Simulation summary

hydroxylated α-Al2O3(0001), with 15.3 bridging OH per nm², band of the bend of OH bonded to two Al and Hf (the lower in wavenumber of 2 such; one mode per cell) at the reacting site after the step O-H* + HfI4 → O-HfI3* + HI, 1.4 nm² cell by PBEsol (remark: not checked against measurements; the product may have lower forms; rough, from few k-points) => integrated IR absorption intensity per cell, summed over both in-plane polarisations 65 km/mol
clean Si(001)-(2×1) surface, band of the antisymmetric Si-Cl stretch of Cl bonded to Si (one mode per cell) at the reacting site after the step SiH2Cl2(g) → SiHCl2* + H* (at the two atoms of one dimer (bare Ge and bare Ge)), slab model with a cell area of 2.4 nm² by PBEsol (remark: not checked against measurements; the product may have lower forms) => IR intensity per cell with the field normal to the surface 0.3 km/mol
amorphous SiO2 with 4.1 OH/nm², band of the antisymmetric C-H stretch of CH3 bonded to N (the highest in wavenumber of 3 such; one mode per cell) at the reacting site after the step O-H* + O-Hf(C5H5)(NMe2)2* → (O)2Hf(C5H5)(NMe2)* + HNMe2 (earlier: HfCp(NMe2)3 binds at O-H and loses NMe2 as HNMe2), slab model with a cell area of 1.5 nm² by rev-vdW-DF2 (remark: not checked against measurements; one small patch, and a learned potential made the glass; the product may have lower forms) => IR intensity per cell with the field normal to the surface 1.4 km/mol
NH2/NH-terminated β-Si3N4(0001) (6.0 NH2 nm⁻², 6.0 NH nm⁻²), band of the symmetric N-H stretch of NH2 bonded to Si (one mode per cell) at the reacting site before the step N-HfCl3* + NH3 → N-HfCl2(NH2)* + HCl (earlier: HfCl4 binds at N-H and loses Cl as HCl), slab model with a cell area of 1.5 nm² by PBEsol (remark: not checked against measurements) => IR intensity per cell with the field normal to the surface 4.2 km/mol
H-terminated Ge(110) (apart from the reaction site), band of the Ge-H stretch of GeH bonded to three Ge (one mode per cell) at the reacting site before the step SiH3CH3(g) → SiH2CH3* + H* (at two bonded surface atoms (bare Ge and bare Ge)), slab model with a cell area of 1.4 nm² by r2SCAN+rVV10 (remark: not checked against measurements; this method's intensities are noisy on Si and Ge, and weak ones by twofold or more) => IR intensity per cell with the field normal to the surface 12 km/mol
Co(0001), with a full layer of H in fcc hollows, band of the in-plane vibration of H bonded to three Co (the 3rd highest in wavenumber of 4 such; one mode per cell), slab model with a cell area of 0.8 nm² by rev-vdW-DF2 (remark: not checked against measurements) => IR intensity per cell with the field normal to the surface 0.0 km/mol
Si0.5Ge0.5(100)-(2×1):H (one H bonded to each dimer atom), band of the Mo-Si stretch of Si bonded to two Ge, Mo and Si (mixed with the motion of the slab's own bonds; one mode per cell) at the reacting site after the step Si-H* + MoO2Cl2 → Si-MoO2Cl* + HCl, slab model with a cell area of 1.2 nm² by rev-vdW-DF2 (remark: not checked against measurements; one random arrangement of the alloy; the product may have lower forms; less sure, as it couples to atoms that were held) => IR intensity per cell with the field normal to the surface 0.5 km/mol
fluorinated monoclinic HfO2(-111), with 18.3 F per nm², band of the Hf-F stretch of F bonded to Hf (6 modes per cell), slab model with a cell area of 1.3 nm² by rev-vdW-DF2 (remark: not checked against measurements) => IR intensity per cell with the field normal to the surface 200 km/mol